Crystal; Symmetry; Functional; Density of states within about 0.4 eV of the Fermi level [states/eV per atom]
ordered Zr0.25Ti1.75N; No. 8; PW91; 0.539
ordered Si0.5Ge2.5Sb4; No. 6; DFT-r2SCAN; 0.244